Computed values

According to DFT (PBEsol), S_{Si} in Si (neutral) (remark: rough, as its electronic state depends on the k-points; the force constants are rough; sensitive to a small gap between the defect's levels) has a k_stretch(S–Si) for the 4 nearest Si atoms of 1.1 eV/Å².

At the HSE06 on r2SCAN geometries level, an O atom (bonded to 1 Ga and 3 Zn; 3.36 Å from the defect) at interstitial H (charge -1; as a hydroxyl; nearest metals Ga at 2.5 Å, Zn at 2.6 Å, Zn at 2.7 Å, Zn at 2.8 Å and Ga at 2.8 Å) in amorphous Ga-Zn oxide (Ga:Zn = 1:2) (remark: such values missed their lab check; a learned potential made the glass; metals trap two of the electrons, and in HSE06 such forms are almost never as stable as charge +1) shows a ¹⁷O quadrupole coupling constant (C_Q) of 3.32 MHz.

According to PBEsol on HSE06 geometries, Cl on C's site next to N on C's site in 4H-SiC (P63mc) (4H polytype, charge -1, spin 1/2, on the hexagonal site of C and the hexagonal site of C, about C1 symmetry, nucleus: C with 4 Si at 1.88 to 1.89 Å, 4.42 Å from the atom with the most spin) has an isotropic HFCC for ¹³C of 24.6 MHz, a dipolar part of the ¹³C hyperfine interaction, (A∥ − A_iso)/2 of 1.36 MHz and a spin-up minus spin-down electron count in the atom's Voronoi cell of 0.016 electrons.

At the r2SCAN+rVV10 on rev-vdW-DF2 geometries level, an ordered monolayer of the carboxylic acid C12H24O3 (R-COOH → RCOO* + H*, R = 11-hydroxyundecyl, H* on a surface anion) on uncoated Cu2O(111) substrate (4.84 molecules per nm², 3 per cell) (remark: this kind of calculation missed its lab check; such changes were mostly too negative; a non-stoichiometric surface may be more stable; not every molecule is bonded to the surface; protons moved, so the layer isn't quite the equation's product; includes a rearrangement of the surface) shows a ΔWF upon coating (vacuum-level offset, band bending not included) of -1.96 eV.

According to HSE06 on r2SCAN geometries, an O atom (bonded to 2 In and 2 Zn; 2.89 Å from the defect) at an O vacancy with one H 3.0 Å away (charge -1; as H on metal; the missing O was bonded to 1 In and 2 Zn; the metals nearest to the vacant site are In at 1.5 Å, Zn at 1.7 Å, Zn at 2.6 Å, Ga at 3.1 Å and Zn at 3.1 Å) in amorphous phase of In-Ga-Zn-O with 1:1:4 cation stoichiometry (remark: such values missed their lab check; a learned potential made the glass; metals trap two of the electrons, and in HSE06 such forms are almost never as stable as charge +1) has a ¹⁷O quadrupole coupling constant (C_Q) of -3.18 MHz.

According to optB88-vdW//rev-vdW-DF2, the reaction Zr(CH3O)(MeCp)2(CH3)* → Zr(CH3O)(MeCp)2* + CH3* on Si-terminated ZrSi2(021) (axes c < a < b) (remark: this method puts whole depositions too far uphill) has an energy of reaction with all species adsorbed separately of -1.10 eV.

At the TASK on r2SCAN geometries level, anatase TiO2 (I41/amd) doped with Zr on 1.56% of the Ti sites (4.6×10²⁰ cm⁻³) (periodic array of neutral dopants, at the undoped r2SCAN lattice, no spin-orbit coupling) (remark: not checked against measurements) shows a folding-corrected conduction band slope dE/dk relative to the undoped band's, at the energy one electron per dopant would fill up to of 1, an unfolded CB spectral weight at E_F assuming 1 e⁻ per dopant of 98 %, a zirconium admixture in the conduction band at the level reached if each dopant gave one electron of 0.2 % and a percentage contribution of the replaced atom to the undoped conduction band, at the level it would fill to if each dopant gave one electron of 1.5 %.

At the DFT (r2SCAN) level, chlorine substituting for oxygen in amorphous indium gallium zinc oxide (In:Ga:Zn = 2:1:1) (mean over sites) (remark: a learned potential made the glass; not checked against measurements; the sites that gave a value needn't be typical) shows a Fermi level, counted upwards from the conduction band minimum, at which the ion takes two electrons and parts into a neutral O vacancy and a distant ion (charge +1) of 0.51 eV.

According to r2SCAN+rVV10, a gain peak (mostly the antisymmetric C-H stretch of CH2 bonded to C and Ru) in the infrared difference spectrum (after less before, reacting groups only, field normal to the surface, 20 cm-1 line width) of the step Ru(dmbd)(CO)3 → Ru(dmbd)(CO)2* + CO* (dmbd = 2,3-dimethylbutadiene) on bare Al(111) (1.1 nm² cell) (remark: such values missed their lab check in r2SCAN+rVV10; the product may have lower forms) has an ω_harm of 3163 cm-1.

According to DFT (r2SCAN), an In atom (with a share of the trapped electrons; neighbours O at 2.08, 2.26, 2.28, 2.37 and 2.38 Å; nearest metal Ga at 2.72 Å; 1.91 Å from the defect) at an O vacancy (charge 0; the missing O was bonded to 2 In and 2 Ga; nearest metals Ga at 1.8 Å, In at 1.9 Å, Ga at 2.4 Å, In at 2.6 Å and Ga at 3.4 Å) in InGaZnO4 (amorphous, low density, 5.53 g/cm³) (remark: such values missed their lab check, which had only other elements; a learned potential made the glass; the sign means little, as η is near 1) has a ¹¹⁵In quadrupolar coupling constant C_Q of 182 MHz and an electric-field-gradient (EFG) asymmetry η of 0.82.

At the HISS level, Pd_{Al} in aluminum nitride (AlN) (net spin 2 μB at charge -1 and 1 μB at charge -2) (remark: such values missed their lab check) shows a Franck–Condon shift d_FC in charge state -1, from the geometry of charge state -2 of 0.71 eV, a Huang–Rhys factor in charge state -1, starting from the geometry of charge state -2 of 12, an energy of the effective phonon mode at charge -1, 1D configuration coordinate for the -1/-2 transition of 52 meV, a Franck–Condon shift d_FC in charge state -2, from the geometry of charge state -1 of 0.70 eV, a Huang–Rhys factor in charge state -2, starting from the geometry of charge state -1 of 12 and an energy of the effective phonon mode at charge -2, 1D configuration coordinate for the -1/-2 transition of 48 meV.

At the PBEsol on r2SCAN geometries level, La_Ti in a-Ti47N33O20 (mean over sites) (remark: not checked against measurements; a learned potential made the glass; only 1 site gave a value; sites were chosen for an easy hop of the host's atom) shows a solute–vacancy binding energy for an adjacent Ti vacancy (positive = attraction) of 0.64 eV, a vacancy-mediated migration barrier into an adjacent Ti vacancy of 0.85 eV and a vacancy-assisted diffusion activation energy measured from the Ti self-diffusion value (difference of migration barriers, less the binding to the vacancy) of -1.16 eV.

According to DFT (r2SCAN), decohesion at a (111) layer of manganese atoms substituting for copper in Cu (Fm-3m) (6.03 Mn per nm² or 1 per 3 primitive cells of the plane, neutral cell, cut between atomic planes 2.06 Å apart) has a largest magnetic moment on any atom after rigid separation by 0.25 Å of 3.79 Bohr magnetons, a largest magnetic moment on any atom after rigid separation by 0.45 Å of 3.82 Bohr magnetons, a largest magnetic moment on any atom after rigid separation by 0.49 Å of 3.83 Bohr magnetons, a largest magnetic moment on any atom after rigid separation by 0.65 Å of 3.84 Bohr magnetons, a largest magnetic moment on any atom after rigid separation by 0.9 Å of 3.86 Bohr magnetons and a largest magnetic moment on any atom after rigid separation by 1.4 Å of 3.88 Bohr magnetons.

According to HSE06+rVV10 on r2SCAN+rVV10 geometries, one calcium atom on free-standing monolayer 1H-MoSe2 with a vacancy of one molybdenum and three of its selenium neighbours (cut from the upper face) (remark: the same calculation in r2SCAN+rVV10 missed its lab check) has a binding strength at the deepest site, measured from the isolated atom (positive if bound) of 4.33 eV and a lowest-energy-site energy with respect to an adatom on the pristine monolayer of -3.11 eV.

According to r2SCAN+rVV10, the band of the Si-O stretch of O bonded to Hf and Si (mixed with the Hf-O stretch of O bonded to Hf and Si; one mode per cell) at the reacting site after the step O-HfI3* + H2S → O-HfI2(SH)* + HI (earlier: HfI4 binds at O-H and loses I as HI) on SiO2(101) (α-cristobalite, 4.9 single silanols/nm²) (1.6 nm² cell) (remark: not checked against measurements; the product may have lower forms) has a per-cell infrared absorption intensity for light polarized normal to the surface of 360 km/mol.

According to harmonic transition-state theory on r2SCAN+rVV10//rev-vdW-DF2, the surface reaction H2O2_ads → OOH_ads + H_ads on Ir(111) with 2.9 × 10¹⁴ cm⁻² of preadsorbed CH2CHCH2 (1.03 nm² cell) (remark: the same calculation in rev-vdW-DF2 missed its lab check on clean surfaces' barriers) has a base-10 logarithm of the forward reaction rate constant in s⁻¹ at 200 °C of 8.5, a base-10 logarithm of the forward reaction rate constant in s⁻¹ at 300 °C of 9.1 and a base-10 logarithm of the forward reaction rate constant in s⁻¹ at 400 °C of 9.5.

At the harmonic transition-state theory on rev-vdW-DF2 level, the reaction SiH3CH3* → SiH2CH3* + H* on Si-terminated NiSi2(111) precovered with 7.8 CO per nm² (1.15 nm² cell) (remark: this method missed its lab check on clean surfaces' barriers; an adsorbed state may be short-lived; the layer has a lower arrangement that the search missed; the surface itself rearranges; the layer is metastable) shows a base-10 logarithm of the forward reaction rate constant in s⁻¹ at 200 °C of 6.4, a base-10 logarithm of the forward reaction rate constant in s⁻¹ at 300 °C of 7.3 and a base-10 logarithm of the forward reaction rate constant in s⁻¹ at 400 °C of 7.9.

At the PBEsol ΔSCF on r2SCAN+rVV10 geometries level, a C atom (in C9H17N2Zr; bonded to H, 2 C and Zr; one of 5 alike) of the adsorbed product of the step ZrCp(NMe2)3 → Zr(C5H5)(NMe2)2* + NMe2* on adsorbate-free Ge(100) with buckled Ge-Ge dimers in a p(2×2) arrangement (coverage 0.78 per nm²) (remark: its lab check passed, but had no case like this; the product may have lower forms; less sure, as electrons probably drifted into a level that the hole pulls down) shows a C 1s binding energy (referenced to the vacuum level of the adsorbate-free surface, calibrated to one measured line) of 289.90 eV.

At the r2SCAN+rVV10 + harmonic transition-state theory on rescaled r2SCAN geometries and vibrations level, N migration by the interstitial mechanism in RuTi (Pm-3m) (under 1 bar each of NH3 and H2, as if the solution stayed dilute and no compound formed) (remark: not checked against measurements) shows a log₁₀ of the permeability Φ (atoms m⁻¹ s⁻¹) at 100 °C of -8.7.

At the HSE06 on r2SCAN geometries level, an O atom (bonded to 4 In; 3.12 Å from the defect) at an O vacancy (charge 0; the missing O was bonded to 1 In and 2 Zn; nearest metals Zn at 1.7 Å, In at 1.8 Å, Zn at 2.4 Å, In at 3.5 Å and In at 3.5 Å) in amorphous In-Zn oxide (In:Zn = 2:1) (remark: such values missed their lab check; a learned potential made the glass; includes a lasting rearrangement of the glass) shows a ¹⁷O quadrupole coupling constant (C_Q) of 2.72 MHz.

According to harmonic transition-state theory on optB88-vdW//rev-vdW-DF2, the splitting of surface-bound Si3H8 into adsorbed SiH3SiHSiH3 and one hydrogen adatom on the silicon-terminated (112) face of tetragonal MoSi2 precovered with 14.5 fluorine atoms per square nanometer (1.24 nm² cell) (remark: the same calculation in rev-vdW-DF2 missed its lab check on clean surfaces' barriers; the surface itself rearranges; the layer rearranges into a lower form than its reference; the layer has a lower arrangement that the search missed; counts from the reactant's rearranged layer; may include a further rebuilding of the surface) has a base-10 logarithm of the forward reaction rate constant in s⁻¹ at 200 °C of -1.4, a base-10 logarithm of the forward reaction rate constant in s⁻¹ at 300 °C of 0.9 and a base-10 logarithm of the forward reaction rate constant in s⁻¹ at 400 °C of 2.6.

According to DFT (r2SCAN), Zn2SnO4 (P4122) with 12.5% of the Sn sites occupied by Ti (1.5×10²¹ cm⁻³) (periodic array of neutral dopants, at the undoped r2SCAN lattice, no spin-orbit coupling) (remark: not checked against measurements) has an energy shift of the top of the valence band on doping, with the cores of the host atoms lined up of -0.004 eV, a spectral weight P_Km(k) of the valence band edge state of 98 %, a Ti contribution to the valence band maximum of 0.2 %, a ΔE_C on doping (host-core aligned) of 0.165 eV, a remaining spectral weight at the bottom of the conduction band of 95 % and a titanium character of the conduction band edge of 0.7 %.

According to G0W0@ωB97X-D3(BJ)//ωB97X-D3(BJ), gaseous SiH2(NHMe2) (name: (dimethylamine)dihydridosilicon) (remark: not checked against measurements) has an electron binding energy of occupied level 10, numbered downward from the highest with degenerate levels taken together of 22.4 eV, an electron binding energy of occupied level 11, numbered downward from the highest with degenerate levels taken together of 24.1 eV and an electron binding energy of occupied level 12, numbered downward from the highest with degenerate levels taken together of 30.0 eV.

According to LAK on r2SCAN+rVV10 geometries, V-substituted 2H-MoTe2 (P63/mmc, 2% of Mo replaced, N_V = 2.6×10²⁰ cm⁻³) (bulk layered crystal, periodic array of neutral dopants, at the undoped r2SCAN+rVV10 lattice, no spin-orbit coupling) (remark: the same calculation in HSE06 missed its lab check; the mass is rough, as the band is strongly mixed; the sampled k-points may miss some valleys) has a hole Drude effective mass of 1.44 m_0 and an ω_p (unscreened) of 0.498 eV.